First-principles data

[HSE06] MgZr2Pt2 (P4/mbm), neutral Mg vacancy, 30-atom cell: density of states within about 0.4 eV of the Fermi level = 0.520 states/eV per atom
[SG4] Mg2La3In4 (C2/m), (010) surface, 7.4 Å film: work function = 3.48 eV
[PBEsol] CsTiSeS2 (100) surface (P-1), d_slab = 10.8 Å: ionization energy = 5.05 eV
[HSEsol] Pt-Au-Ag compound Pt2AuAg8 (C2/m), (001) surface, d_slab = 6.1 Å: work function = 4.48 eV